Calculated properties

Calculations on a Zn atom (neighbours O at 1.86, 1.95, 1.98 and 2.19 Å; nearest metal Zn at 2.85 Å) in amorphous oxide with a metal composition of In:Ga:Zn = 3:1:2 (non-defective cell, melt-quench realization 7) with r2SCAN (remark: not checked against measurements; a learned potential made the glass) yield an initial-state Zn 1s core-level shift (CLS) from the mean Zn binding energy in the defect-free film of -0.01 eV.

Calculations on a Zn atom (bonded to 3 O and 1 H; to 3 O without the defect; 1.75 Å from the defect) at interstitial H (charge -1; as H on metal; nearest metals Zn at 1.7 Å, Zn at 1.8 Å, Ga at 3.3 Å, In at 3.5 Å and In at 3.6 Å) in low-density amorphous InGaZnO4 (5.24 g/cm³) with r2SCAN (remark: not checked against measurements; a learned potential made the glass; usually not the lowest form at this charge; includes a lasting rearrangement of the glass; without the cell's charged background, about 0.2 eV higher per unit of positive charge; with the core hole its sign may differ) yield an initial-state Zn 1s core-level shift (CLS) from the mean Zn binding energy in the defect-free film of 0.21 eV and a Zn 1s binding energy shift without final-state effects, relative to the same atom in the absence of the defect of -0.01 eV.

With r2SCAN, we obtain for a Zn atom (bonded to 5 O; 3.70 Å from the defect) at an O vacancy (charge 0; the missing O was bonded to 3 Ga; nearest metals Ga at 1.5 Å, Ga at 1.9 Å, Ga at 2.5 Å, Ga at 3.1 Å and Ga at 3.5 Å) in Ga-Zn-O in the amorphous phase (Ga:Zn at. ratio 5:1) (remark: not checked against measurements; a learned potential made the glass; with the core hole its sign may differ) an initial-state Zn 1s core-level shift (CLS) from the mean Zn binding energy in the defect-free film of -0.45 eV and a Zn 1s binding energy shift without final-state effects, relative to the same atom in the absence of the defect of 0.00 eV.

With r2SCAN, we obtain for a Zn atom (bonded to 4 O; 3.84 Å from the defect) at interstitial H (charge +1; as a hydroxyl; nearest metals Ga at 2.4 Å, Zn at 2.5 Å, Ga at 3.2 Å, In at 3.3 Å and In at 3.6 Å) in amorphous oxide with a metal composition of In:Ga:Zn = 1:1:2 (remark: not checked against measurements; a learned potential made the glass; without the cell's charged background, about 0.2 eV higher per unit of positive charge; with the core hole its sign may differ) an initial-state Zn 1s core-level shift (CLS) from the mean Zn binding energy in the defect-free film of 0.01 eV and a Zn 1s binding energy shift without final-state effects, relative to the same atom in the absence of the defect of -0.16 eV.

Calculations on a Zn atom (bonded to 4 O; 3.98 Å from the defect) at an O vacancy (charge 0; the missing O was bonded to 2 Ga and 1 Zn; nearest metals Ga at 1.4 Å, Ga at 1.6 Å, Zn at 1.7 Å, Ga at 3.1 Å and Ga at 3.5 Å) in amorphous oxide with a metal composition of In:Ga:Zn = 1:1:4 with r2SCAN (remark: not checked against measurements; a learned potential made the glass; with the core hole its sign may differ) yield an initial-state Zn 1s core-level shift (CLS) from the mean Zn binding energy in the defect-free film of -0.37 eV and a Zn 1s binding energy shift without final-state effects, relative to the same atom in the absence of the defect of -0.16 eV.

Calculations on a Zn atom (bonded to 4 O; 2.47 Å from the defect) at interstitial H (charge +1; as a hydroxyl; nearest metals Zn at 2.3 Å, Zn at 2.3 Å, Zn at 2.5 Å, Zn at 2.5 Å and In at 2.6 Å) in In-Zn-O in the amorphous phase (In:Zn at. ratio 1:3) with r2SCAN (remark: not checked against measurements; a learned potential made the glass; without the cell's charged background, about 0.2 eV higher per unit of positive charge; with the core hole its sign may differ) yield an initial-state Zn 1s core-level shift (CLS) from the mean Zn binding energy in the defect-free film of 0.27 eV and a Zn 1s binding energy shift without final-state effects, relative to the same atom in the absence of the defect of 0.18 eV.

With r2SCAN, we obtain for a Zn atom (bonded to 5 O; 3.49 Å from the defect) at interstitial H (charge +1; as a hydroxyl; nearest metals Zn at 2.3 Å, In at 2.6 Å, In at 2.7 Å, In at 2.8 Å and In at 2.9 Å) in amorphous oxide with a metal composition of In:Ga:Zn = 5:1:3 (remark: not checked against measurements; a learned potential made the glass; without the cell's charged background, about 0.2 eV higher per unit of positive charge; with the core hole its sign may differ) an initial-state Zn 1s core-level shift (CLS) from the mean Zn binding energy in the defect-free film of -0.09 eV and a Zn 1s binding energy shift without final-state effects, relative to the same atom in the absence of the defect of 0.03 eV.

Calculations on a Zn atom (bonded to 5 O; 2.75 Å from the defect) at interstitial H (charge -1; as a hydroxyl; nearest metals Ga at 2.4 Å, Zn at 2.5 Å, Zn at 2.6 Å, Zn at 2.7 Å and Ga at 2.9 Å) in amorphous oxide with a metal composition of In:Ga:Zn = 1:3:6 with r2SCAN (remark: not checked against measurements; a learned potential made the glass; metals trap two of the electrons, and in HSE06 such forms are almost never as stable as charge +1; includes a lasting rearrangement of the glass; without the cell's charged background, about 0.2 eV higher per unit of positive charge; with the core hole its sign may differ) yield an initial-state Zn 1s core-level shift (CLS) from the mean Zn binding energy in the defect-free film of 0.48 eV and a Zn 1s binding energy shift without final-state effects, relative to the same atom in the absence of the defect of 0.28 eV.

With r2SCAN, we obtain for a Zn atom (bonded to 4 O; 2.64 Å from the defect) at interstitial H (charge -1; as a hydroxyl; nearest metals Zn at 2.5 Å, Zn at 2.5 Å, In at 2.5 Å, Zn at 2.6 Å and Zn at 2.8 Å) in In-Zn-O in the amorphous phase (In:Zn at. ratio 1:2) (remark: not checked against measurements; a learned potential made the glass; metals trap two of the electrons, and in HSE06 such forms are almost never as stable as charge +1; without the cell's charged background, about 0.2 eV higher per unit of positive charge; with the core hole its sign may differ) an initial-state Zn 1s core-level shift (CLS) from the mean Zn binding energy in the defect-free film of -0.04 eV and a Zn 1s binding energy shift without final-state effects, relative to the same atom in the absence of the defect of 0.18 eV.

Calculations on a Zn atom (bonded to 4 O; 3.24 Å from the defect) at interstitial H (charge -1; as H on metal; nearest metals Zn at 1.6 Å, Zn at 1.7 Å, Zn at 3.2 Å, Zn at 3.2 Å and Zn at 3.2 Å) in Ga-Zn-O in the amorphous phase (Ga:Zn at. ratio 1:5) with r2SCAN (remark: not checked against measurements; a learned potential made the glass; usually not the lowest form at this charge; without the cell's charged background, about 0.2 eV higher per unit of positive charge; with the core hole its sign may differ) yield an initial-state Zn 1s core-level shift (CLS) from the mean Zn binding energy in the defect-free film of -0.02 eV and a Zn 1s binding energy shift without final-state effects, relative to the same atom in the absence of the defect of 0.09 eV.

With r2SCAN, we obtain for a Zn atom (bonded to 5 O; 3.84 Å from the defect) at an O vacancy holding two H (charge +2; as one H on metal and a hydroxyl; the missing O was bonded to 1 In and 3 Zn; nearest metals Zn at 1.9 Å, Zn at 2.2 Å, In at 2.3 Å, Zn at 2.8 Å and Zn at 3.1 Å) in In-Zn-O in the amorphous phase (In:Zn at. ratio 1:5) (remark: not checked against measurements; a learned potential made the glass; without the cell's charged background, about 0.2 eV higher per unit of positive charge; with the core hole its sign may differ) an initial-state Zn 1s core-level shift (CLS) from the mean Zn binding energy in the defect-free film of -0.31 eV and a Zn 1s binding energy shift without final-state effects, relative to the same atom in the absence of the defect of 0.10 eV.

Calculations on a Zn atom (bonded to 4 O; 2.89 Å from the defect) at an O vacancy (charge +2; the missing O was bonded to 2 In and 1 Zn; nearest metals In at 2.6 Å, In at 2.6 Å, Zn at 2.9 Å, Ga at 3.1 Å and In at 3.5 Å) in amorphous oxide with a metal composition of In:Ga:Zn = 3:1:1 with r2SCAN (remark: not checked against measurements; a learned potential made the glass; includes a lasting rearrangement of the glass; without the cell's charged background, about 0.2 eV higher per unit of positive charge; with the core hole its sign may differ) yield an initial-state Zn 1s core-level shift (CLS) from the mean Zn binding energy in the defect-free film of 0.02 eV and a Zn 1s binding energy shift without final-state effects, relative to the same atom in the absence of the defect of -0.01 eV.

With r2SCAN, we obtain for a Zn atom (with a share of the trapped electrons; neighbours O at 2.01 and 2.02 Å; nearest metal In at 2.87 Å; 1.52 Å from the defect) at an O vacancy (charge 0; the missing O was bonded to 2 In, 1 Ga and 1 Zn; nearest metals Zn at 1.5 Å, In at 1.9 Å, Ga at 2.5 Å, In at 2.6 Å and Zn at 3.1 Å) in amorphous oxide with a metal composition of In:Ga:Zn = 2:1:2 (remark: not checked against measurements; a learned potential made the glass; with the core hole its sign may differ) an initial-state Zn 1s core-level shift (CLS) from the mean Zn binding energy in the defect-free film of 1.12 eV and a Zn 1s binding energy shift without final-state effects, relative to the same atom in the absence of the defect of 0.71 eV.

Calculations on a Zn atom (bonded to 4 O; 3.69 Å from the defect) at an O vacancy holding one H (charge -1; as H on metal; the missing O was bonded to 2 In and 1 Zn; nearest metals In at 1.6 Å, In at 1.8 Å, Zn at 2.3 Å, In at 3.2 Å and In at 3.3 Å) in In-Zn-O in the amorphous phase (In:Zn at. ratio 1:1) with r2SCAN (remark: not checked against measurements; a learned potential made the glass; the structure isn't a minimum in HSE06; it may ionize in a larger cell; metals trap two of the electrons, and in HSE06 such forms are almost never as stable as charge +1; without the cell's charged background, about 0.2 eV higher per unit of positive charge; with the core hole its sign may differ) yield an initial-state Zn 1s core-level shift (CLS) from the mean Zn binding energy in the defect-free film of 0.07 eV and a Zn 1s binding energy shift without final-state effects, relative to the same atom in the absence of the defect of 0.11 eV.

Calculations on a Zn atom (bonded to 4 O; 2.99 Å from the defect) at interstitial H (charge -1; as H on metal; nearest metals Ga at 1.6 Å, Zn at 2.0 Å, In at 2.7 Å, Zn at 3.0 Å and Zn at 3.3 Å) in amorphous oxide with a metal composition of In:Ga:Zn = 4:2:3 with r2SCAN (remark: not checked against measurements; a learned potential made the glass; usually not the lowest form at this charge; without the cell's charged background, about 0.2 eV higher per unit of positive charge; with the core hole its sign may differ) yield an initial-state Zn 1s core-level shift (CLS) from the mean Zn binding energy in the defect-free film of 0.08 eV and a Zn 1s binding energy shift without final-state effects, relative to the same atom in the absence of the defect of -0.44 eV.

Calculations on a Zn atom (bonded to 4 O; to 5 O without the defect; 2.90 Å from the defect) at interstitial H (charge -1; as a hydroxyl; nearest metals Ga at 2.4 Å, Ga at 2.4 Å, Ga at 2.5 Å, Ga at 2.5 Å and Ga at 2.6 Å) in amorphous Ga-Zn oxide (Ga:Zn = 2:1) with r2SCAN (remark: not checked against measurements; a learned potential made the glass; metals trap two of the electrons, and in HSE06 such forms are almost never as stable as charge +1; without the cell's charged background, about 0.2 eV higher per unit of positive charge; with the core hole its sign may differ) yield an initial-state Zn 1s core-level shift (CLS) from the mean Zn binding energy in the defect-free film of 0.33 eV and a Zn 1s binding energy shift without final-state effects, relative to the same atom in the absence of the defect of 0.49 eV.